In3GaS6 (R3), neutral Xe interstitial, 30-atom cell, from the pure elements by DFT (r2SCAN) (remark: doubtful: it includes the strain energy of another functional's geometry) => formation enthalpy 4.15 eV
rhombohedral ordered Hg₀.₅Zn₀.₅Te (112̄0) surface (R3m, No. 160), thickness t = 8.9 Å by MACE-MPA-0 (machine-learned potential) => surface energy γ 0.11 J/m²
GaAl4P4As (R3m), (11-20) surface, 5.8 Å film by SCAN => E_vac − E_CBM 5.06 eV
bismuth indium selenide (BiInSe₃), substitutional Ga impurity at the In site in a sheet, biaxial ε∥ = -0.8%, doping level 1 in 7 by HSE06+D3(BJ)-ATM (remark: doubtful) => VBM depth below vacuum 6.50 eV
rhombohedral ordered Zn₀.₇₅Cd₀.₂₅Te₀.₇₅Se₀.₂₅ (R3m, No. 160) by DFT (r2SCAN) => electron band mass 0.11 m0
orthorhombic sodium manganese chloride (Na₂MnCl₄) (Pbam, No. 55), (0 1 0) surface, thickness t = 17.6 Å by BLYP => VBM depth below vacuum 4.79 eV
monoclinic ordered Ge₀.₅Si₀.₅O₂ (P2₁, No. 4) by SevenNet-l3i5 (machine-learned potential) => volume 15.5 Å^3/atom
YCu2Er (Fm-3m), Zn substituting for Cu, 1 in 16 by DFT (r2SCAN) => spin polarization P close to the Fermi level -38.91 %, maximum local spin moment 2.861 Bohr magnetons